r2SCAN meta-GGA gives GaN: GaN with 1 In, 2 N and 1 Si added, and 2 Ga removed, in charge state +1, structure 960c1d an energy relative to the starting structure of -2.58 eV.

GGA-PBE gives BaZn (211) in Pm-3m, No. 221 an E_vac − E_F of 2.5 eV.

r2SCAN meta-GGA gives β-gallium oxide hydroxide an electronic part of the relative permittivity (ε_el) of 3.64, a frequency of the softest optical mode at the Brillouin-zone center of 158 cm⁻¹ and a highest zone-centre vibrational frequency including the LO shift of 2968 cm⁻¹.

r2SCAN+rVV10 gives Ce3B2C3 in Cmmm a mean atomic volume of 14 Å^3/atom.

r2SCAN+rVV10 predicts that CsSn2I5 in I4/mcm, No. 140 has a density of 5.15 g/cm^3, a decomposition energy (negative if stable) of 6 meV per atom and an atomisation energy per atom of 2.73 eV/atom.

PySCF (B3LYP, small basis) gives the alkoxysilane Me(MeO)SiH2 at 150 °C a transition-state energy on oxide of 0.99 eV, a ΔE of reaction on oxide of -0.16 eV, a log₁₀(selectivity for oxide) of 4.36 and a log₁₀(fraction of the slower surface coated) of -3.88.

r2SCAN+rVV10 gives Pa3Bi (100) in I4/mmm, No. 139 a specific surface energy of 1.6 J/m².

r2SCAN meta-GGA gives LaNiSi in I41md, No. 109 a density of 6.11 g/cm^3, an atomisation energy per atom of 5.15 eV/atom and a total DOS at the Fermi energy of 0.81 per eV per atom.

r2SCAN meta-GGA predicts that HfGe2 in Cmcm has a magnetic moment of 0.0 μB per atom.

r2SCAN meta-GGA predicts that the (0001) surface of NaZr3P4 in R-3m (another cut) has a specific surface energy of 0.9 J/m².

r2SCAN+rVV10 predicts that Sr2Ti2As2H3 (114) in I4/mmm, No. 139 has a specific surface energy of 1.2 J/m².

r2SCAN+rVV10 predicts that Sr2HfSiO6 in Fm-3m, No. 225 has a mean atomic volume of 12 Å^3/atom.

RPBE gives ThIrP (112) in I41md, No. 109 an adsorption energy of atomic carbon at the GGA-RPBE level of 2.67 eV.

HSE06 hybrid DFT gives Ce(TeO3)2 in P21/c, No. 14 a calculated minimum direct band gap of 2.73 eV.

RPBE predicts that CaCuAl2 (010) in Cmcm, No. 63 has a RPBE molecular adsorption energy of N2 of -0.20 eV.

r2SCAN meta-GGA gives thallium(I) metaphosphate in P21/c, No. 14 a single-particle level of the hole polaron measured from the VBM of 2.73 eV and a self-trapping energy of the hole polaron of 1.13 eV.

r2SCAN+rVV10 predicts that AcAlN2 in P21/c has a mean atomic volume of 15 Å^3/atom.

VASP (PBEsol with hybrid band edges) predicts that 4H-SiC with aluminum doping of 10^18.5 cm⁻³ for a growth temperature of 2100 °C and an anion share of 1 has a decimal logarithm of the hole number density per cubic centimetre of 16.23, a log₁₀(compensating charge density/cm⁻³) of 14.9 and a μ − μ_sat of -1.35 eV.

GGA-PBEsol gives lanthanum oxide fluoride in Fddd, No. 70 a magnetic moment of 0.0 μB per atom.

r2SCAN+rVV10 predicts that Ag5Ga5Te6S4 in P2 has a mean atomic volume of 26 Å^3/atom.

HSE06 hybrid DFT predicts that PtSnO4 in P21/c, No. 14 has a calculated minimum direct band gap of 2.77 eV.

rev-vdW-DF2 gives Cu2HfBr6 in C2/m, No. 12 a magnetic moment of 0.0 μB per atom.

r2SCAN meta-GGA gives HfReSi2 in Pbam, No. 55 a heat of formation of -0.6 eV/atom.

r2SCAN meta-GGA predicts that ullmannite-type PdSbTe has a decomposition energy (negative if stable) of -34 meV per atom and a total DOS at the Fermi energy of 0.44 per eV per atom.